DFT results

At the PBE+D3 level, Al₂PAs (P4̄m2) (+4.5% shear strain between [001] and [110]) shows a strain energy per atom of 7.753 meV per atom and a tangential stress of 2.531 GPa.

At the PET-OMat-S+D3(BJ) (machine-learned potential) level, ZnMgSe₂ (P3m1) (+0.75% uniaxial strain along [11-20]) shows a strain energy per atom of 0.233 meV per atom and an applied uniaxial stress (σ > 0 for tension) of 0.407 GPa.

According to PET-OMAD-S (machine-learned potential), SnHfLaNaO₆ (I4̄) (-1.6% uniaxial strain along [110]) has a strain energy per atom of 2.243 meV per atom and an applied uniaxial stress (σ > 0 for tension) of -3.706 GPa.

At the PET-OMAD-S+D3(BJ) (machine-learned potential) level, TiHfPbSrO₆ (Pmmm) (+1.5% biaxial strain in the (001) plane) shows a strain energy per atom of 5.796 meV per atom and a half-trace of the in-plane stress tensor (compression negative) of 4.755 GPa.